Simulation summary

Ba3HfTi2O9 (Pmm2), -1.2% biaxial strain in the (100) plane by PBE -> me* 0.84 m0